First-principles data

Formula  Symmetry  measured  Functional  Result
MgGeN2  I-42d  MgGeN2 (Pna21): density 4.41 g/cm³ (X-ray density, X-ray powder diffraction)  r2SCAN  mass density 4.42 g/cc; cohesive energy 4.49 eV per atom
PtAg2 intermetallic  P-3m1  -  r2SCAN  mass density 13.94 g/cc; energy relative to competing phases 0 meV per atom; cohesive energy 3.86 eV per atom; density of states at the Fermi level 0.35 per eV per atom
pyrochlore Sc2Si2O7  Fd-3m  density 4.28 g/cm³ (pyrochlore)  r2SCAN  mass density 4.28 g/cc; energy relative to competing phases 68 meV per atom; cohesive energy 6.76 eV per atom
CaCu5-type YCu5  P6/mmm  -  revTPSS  mass density 7.87 g/cc; density of states at the Fermi level 0.53 per eV per atom
Hf3TiN4 (hafnium titanium nitride)  Pm-3m  -  r2SCAN  mass density 11.89 g/cc; energy relative to competing phases 42 meV per atom; cohesive energy 7.25 eV per atom; density of states at the Fermi level 0.35 per eV per atom
Ca2NiSi (calcium nickel silicide)  Amm2  -  r2SCAN  mass density 2.95 g/cc; energy relative to competing phases 73 meV per atom; cohesive energy 3.78 eV per atom; density of states at the Fermi level 0.36 per eV per atom
Fe5Ni2 intermetallic  R-3m  -  r2SCAN  mass density 8.12 g/cc; energy relative to competing phases 38 meV per atom; cohesive energy 4.70 eV per atom; density of states at the Fermi level 0.76 per eV per atom
Ni7AlAs2 (nickel aluminum arsenide)  I4/mmm  -  r2SCAN  mass density 7.95 g/cc; energy relative to competing phases 24 meV per atom; cohesive energy 4.50 eV per atom; density of states at the Fermi level 0.34 per eV per atom
Cu2MgSnTe4 (copper magnesium tin telluride)  I-42m  -  PBEsol  mass density 5.53 g/cc; energy relative to competing phases 47 meV per atom
HfZnAl  Imma  -  r2SCAN  mass density 9.09 g/cc; energy relative to competing phases -7 meV per atom; cohesive energy 4.27 eV per atom; density of states at the Fermi level 0.51 per eV per atom
Dy3Co3Cu intermetallic  Cmcm  -  r2SCAN  mass density 9.42 g/cc; energy relative to competing phases 32 meV per atom; density of states at the Fermi level 0.35 per eV per atom
Li2IrSn intermetallic  F-43m  -  r2SCAN+rVV10  mass density 8.98 g/cc; energy relative to competing phases -25 meV per atom; cohesive energy 3.99 eV per atom; density of states at the Fermi level 0.36 per eV per atom
Sc3TaN4 (scandium tantalum nitride)  Pm-3m  -  r2SCAN  mass density 7.04 g/cc; cohesive energy 6.87 eV per atom; density of states at the Fermi level 0.195 per eV per atom
CaIrF6  R-3  -  r2SCAN+rVV10  mass density 5.11 g/cc; energy relative to competing phases -49 meV per atom; cohesive energy 4.54 eV per atom
FePt3 intermetallic  P-6m2  FePt3 (isoferroplatinum, Pm-3m): density 18.42 g/cm³ (calculated from X-ray cell)  r2SCAN  mass density 18.10 g/cc; energy relative to competing phases 131 meV per atom; cohesive energy 5.59 eV per atom; density of states at the Fermi level 0.73 per eV per atom
Th3OsC3 (thorium osmium carbide)  Cmcm  -  r2SCAN  mass density 12.00 g/cc; energy relative to competing phases 9 meV per atom; cohesive energy 7.35 eV per atom; density of states at the Fermi level 0.57 per eV per atom